InGa2PSb2 (I-4m2) | DFT-r2SCAN | V/N: 27.6 Å³ per atom